AlTcSi23O47 in P1, No. 1 by r²SCAN → formation energy -2.90 eV per atom
alpha-BaHf(PO4)2 by r²SCAN → formation energy -3.10 eV per atom
Ba8O(O2)7 in C2/m by r²SCAN → formation energy -2.14 eV per atom
TlSrVO4 in P2_12_12_1, No. 19 by r²SCAN → formation energy -2.60 eV per atom